Simulation summary

With optB88-vdW//rev-vdW-DF2, we obtain for the reaction Ru(EtCp)2* → Ru(cyclo[C(CHCH3)CHCHCHCH])(EtCp)* + H* on Al-terminated RuAl(100) precovered with 1.9 CH3CH(CH2)CH3 per nm² (1.61 nm² of surface per periodic cell) (remark: the same calculation in rev-vdW-DF2 missed its lab check on clean surfaces' barriers; any barrier to entering the layer is left out) a transition-state energy relative to the gas-phase reactant of -0.07 eV.
Calculations on the reaction CoCp(CO)2* → CoCp(CO)* + CO* on Si-terminated CoSi2(111) precovered with 16.1 Si per nm² (1.49 nm² cell) with RPBE//rev-vdW-DF2 yield a transition-state energy relative to the gas-phase reactant of 1.10 eV and a transition-state destabilization relative to the clean surface, both energies referenced to the gas (positive = less stable) of 0.00 eV.
With RPBE//rev-vdW-DF2, we obtain for the reaction RhCl(CO)2* → RhCl(CO)* + CO* on Si-terminated MnP-type RhSi(011) (axes b < a < c) precovered with 12.6 H per nm² (1.58 nm² of surface per periodic cell) (remark: the barrier may be too high, as the path starts above the reactants' lowest state; the saddle has no imaginary mode on a rigid slab; the layer rearranges into a higher form than its reference, and a lower one may exist) a transition-state energy relative to the gas-phase reactant of 0.34 eV and a transition-state destabilization relative to the clean surface, both energies referenced to the gas (positive = less stable) of 2.21 eV.
Calculations on the reaction Cu(hfac)(vtms)* → Cu(CF3C(O)CC(CF3)O)(vtms)* + H* on Al-terminated θ-CuAl2(001) precovered with 13.7 H per nm² (1.83 nm² cell, hfac: hexafluoroacetylacetonate, vtms: vinyltrimethylsilane, SiC5H12) with RPBE//rev-vdW-DF2 (remark: the barrier may be far too high, as the path may not begin at the reactant's lowest pose; the surface itself rearranges; the layer rearranges into a higher form than its reference, and a lower one may exist; may include a further rebuilding of the surface) yield a transition-state energy relative to the gas-phase reactant of 3.38 eV.
Calculations on CH3OH(ad) → CH2OH(ad) + H(ad) on Cp/Ru(0001) (Cp precoverage 1.9 × 10¹⁴ cm⁻²) (1.59 nm² of surface per periodic cell) with RPBE//rev-vdW-DF2 (remark: any barrier to entering the layer is left out) yield a transition-state energy relative to the gas-phase reactant of 1.09 eV.
With RPBE//rev-vdW-DF2, we obtain for the reaction Ni(tmeda)Cl2* → Ni(tmeda)Cl* + Cl* on Al/Ni-terminated NiAl(110) precovered with 5.5 C2H5 per nm² (1.64 nm² cell, tmeda: tetramethylethylenediamine) (remark: the layer has a lower arrangement that the search missed; the saddle has no imaginary mode on a rigid slab; the layer rearranges into a higher form than its reference, and a lower one may exist; the search may have missed a lower arrangement of the layer; any barrier to entering the layer is left out; may be bound too weakly, as this method favours another spin) a transition-state energy relative to the gas-phase reactant of 1.65 eV.
Calculations on the reaction Rh(EtCp)(cod)* → Rh(cyclo[CH2CH2CHCHCH2CHCHCH])(EtCp)* + H* on Rh(111) precovered with 10.2 H per nm² (1.57 nm² cell, cod: 1,5-cyclooctadiene) with optB88-vdW//rev-vdW-DF2 (remark: the same calculation in rev-vdW-DF2 missed its lab check on clean surfaces' barriers; any barrier to entering the layer is left out) yield a transition-state energy relative to the gas-phase reactant of -0.91 eV.
Calculations on the reaction Co(CH2CHCH2)(CO)3* → Co(CO)3* + CH2CHCH2* on Co/Si-terminated CoSi(100) precovered with 14.1 Si per nm² (1.56 nm² cell) with rev-vdW-DF2 (remark: this method missed its lab check on clean surfaces' barriers; the barrier may be far too high, as the path may not begin at the reactant's lowest pose; the surface itself rearranges; DFT didn't follow the whole path) yield a transition-state energy relative to the gas-phase reactant of 0.26 eV.